DFT results

Calculations on SrAu4Sb (F-43m) with PET-OMat-S (machine-learned potential) yield a formation energy of -0.41 eV/atom.